Calculated properties

Q: What does r2SCAN+rVV10 give for SiMe3Cl adsorbed on hydroxylated α-Al2O3(1-102), with 4.1 terminal OH and 4.1 bridging OH per nm² (coverage 0.82 per nm², intact) (remark: at best metastable, as a reacted form is lower in r2SCAN+rVV10)?
A: The surface deformation energy is 0.21 eV, the E_def(adsorbate) is 0.06 eV, the adsorbate-slab interaction energy, excluding deformation energies is -0.83 eV and the ΔEc,nl on adsorption (nonlocal dispersion term) is -0.42 eV.

Task: estimate the RPBE//r2SCAN+rVV10 result for the etch step (*Si)2GeCl2 + HCl(g) → (*Si)GeCl3 + *SiH (HCl breaking the Ge-Si back bond; once the site has reacted with 1 HCl) on Si0.5Ge0.5(100)-(2×1), with one Cl on each dimer atom (at the Ge that starts bonded to Cl at 2.17, Cl at 2.19, Si at 2.41 and Si at 2.43 Å, whose 2.43 Å bond breaks, 1.22 nm² cell) (remark: not checked against measurements; includes the strain of a crowded layer; one random arrangement of the alloy).
Answer: adsorption energy of the pre-reaction complex (negative if exothermic) 0.05 eV and energy of the product state with respect to the non-interacting reactants 0.30 eV

Q: What does RPBE//rev-vdW-DF2 give for the reaction Mo((CH3)3CN)2(N(CH3)2)2* → Mo(CH3C(CH2)(CH3)N)((CH3)3CN)(N(CH3)2)2* + H* on Mo(110) precovered with 2.3 (CH3)3CN per nm² (supercell area of 1.75 nm²) (remark: the reactant is unbound in this method, so this means little)?
A: The forward barrier Ea,fwd, referenced to the adsorbed reactant is 1.13 eV.

Task: estimate the hybrid DFT (HSE06) result for B-site C (CB) in h-BN (N↑ − N↓ equivalent to 0 μB at q = +1 and 1 μB at q = 0) (remark: such values missed their lab check).
Answer: emission FWHM at 0 K for electron capture in charge state +1 0.49 eV and photoluminescence linewidth at 0 K for recombination of a valence-band hole with the defect in charge state 0 0.66 eV

Task: estimate the HSE06 on r2SCAN geometries result for an O atom (bonded to 2 Ga; 3.18 Å from the defect) at an O vacancy (charge +2; the missing O was bonded to 3 Ga; nearest metals Ga at 1.6 Å, Ga at 2.5 Å, Ga at 2.7 Å, Ga at 3.2 Å and Ga at 3.3 Å) in a-Ga2O3 (remark: such values missed their lab check; a learned potential made the glass).
Answer: NQCC C_Q for ¹⁷O -6.30 MHz

Task: estimate the DFT (r2SCAN) result for a Zn atom (bonded to 5 O; to 4 O without the defect; 2.36 Å from the defect) at interstitial H (charge -1; as a hydroxyl; nearest metals Zn at 2.4 Å, Zn at 2.4 Å, Zn at 2.6 Å, Zn at 2.8 Å and In at 2.9 Å) in In-Zn-O in the amorphous phase (In:Zn at. ratio 1:5) (remark: not checked against measurements; a learned potential made the glass; it may ionize in a larger cell; metals trap two of the electrons, and in HSE06 such forms are almost never as stable as charge +1; without the cell's charged background, about 0.2 eV higher per unit of positive charge; with the core hole its sign may differ).
Answer: Zn 1s binding energy shift in the initial-state approximation, relative to the Zn mean in the pristine film -0.06 eV and initial-state Zn 1s core-level binding energy shift relative to the same atom in the defect-free structure 0.01 eV

Q: What does r2SCAN ΔSCF on r2SCAN+rVV10 geometries give for a Zr atom (in C8H25N4Zr; bonded to 4 N, and to O of the surface) of reacted Zr(NMe2)4 (turned into C8H25N4Zr (with H from the slab, on O)) on β-Si3N4(0001) surface with 6.0 OH and 6.0 NH groups per nm² (coverage 0.67 × 10¹⁴ cm⁻²) (remark: its lab check passed, but had no case like this; the surface is metastable, as it has a lower form; its calibration, in a metal, may not carry over; other products may be lower; less sure for a transition metal in a compound)?
A: The Zr 3d5/2 BE (vs. E_vac of the adsorbate-free surface, one-point calibration to experiment) is 186.33 eV.

Task: estimate the r2SCAN+rVV10 result for a polar Pca2_1 Hf0.5Zr0.5O2(111) slab between the (0001) faces of two ruthenium electrodes shorted together (6 cation planes thick, ordered alloy, hcp Ru strained to fit the film, abrupt single-domain model, polarization counted from cubic fluorite, with Sn in place of all the outermost cations at its top interface, polarized toward the top interface, at the interface that the polarization points away from) (remark: not checked against measurements).
Answer: areal density of O(film)–Ru(electrode) contacts 11.0 per nm², minimum d(O–Ru) across the interface (film O, electrode Ru) 1.98 Å, avg. contact length, film O to electrode Ru 2.18 Å, areal density of Zr(film)–Ru(electrode) contacts 17.7 per nm², minimum d(Zr–Ru) across the interface (film Zr, electrode Ru) 2.95 Å and avg. contact length, film Zr to electrode Ru 3.44 Å

Task: estimate the hybrid DFT (HSE06) result for K on Al's site in GaAl3P4 (P-43m) (an ordered alloy).
Answer: nearest-neighbour K–P distance, charge state +3 3.02 Å, distance of the K atom from the lattice site, charge +3 0.94 Å, nearest-neighbour K–P distance, charge state +1 2.85 Å, distance of the K atom from the lattice site, charge +1 0.67 Å, nearest-neighbour K–P distance, charge state 0 2.78 Å and distance of the K atom from the lattice site, charge 0 0.68 Å

Task: estimate the r2SCAN-D4//ωB97X-D3(BJ) result for gaseous Ni(C2H5)Cl2I (remark: spin-contaminated; a ground state's spin is unsure; a species has a lower, rearranged form).
Answer: singlet–triplet splitting E(S) − E(T) -34.5 kJ/mol

Task: estimate the G0W0@ωB97X-D3(BJ)//ωB97X-D3(BJ) result for gaseous Si(vinyl)F3 (name: trifluoro(vinyl)silane).
Answer: binding energy of occupied level 1 counted down from the HOMO, degenerate levels counted once 11.4 eV, binding energy of occupied level 2 counted down from the HOMO, degenerate levels counted once 12.9 eV, binding energy of occupied level 3 counted down from the HOMO, degenerate levels counted once 15.2 eV, binding energy of occupied level 4 counted down from the HOMO, degenerate levels counted once 15.5 eV, binding energy of occupied level 5 counted down from the HOMO, degenerate levels counted once 16.0 eV and binding energy of occupied level 6 counted down from the HOMO, degenerate levels counted once 16.7 eV

Q: What does r2SCAN + harmonic transition-state theory give for an O vacancy close to the o-HfO2(100)/a-SiO2 heterointerface (0.3 Å into the orthorhombic HfO2 from interface 2, total charge +1, reaction: H in the O vacancy → the vacancy + H on a nearby anion) (remark: one path at one site in one model; only H's modes are counted; no tunnelling; not checked against measurements)?
A: The kH/kD for the forward reaction at 125 °C is 2.1, the kH/kD for the forward reaction at 400 °C is 1.7, the ratio of reverse rate constants for H and D, kr(H)/kr(D), at 125 °C is 4.2 and the ratio of reverse rate constants for H and D, kr(H)/kr(D), at 400 °C is 2.5.